Ni6RhIr in P-6m2; r2SCAN; C<sub>abs</sub>/V of a small sphere in water (400–700 nm): 11 μm²/μm³; C<sub>abs</sub>/V of a small sphere in water (700–1350 nm): 3.0 μm²/μm³
niobium iron antimonide in F-43m, cubic; r2SCAN + spin-orbit coupling; spin splitting of the valence band: 0.00 meV; spin splitting of the conduction band: 0.00 meV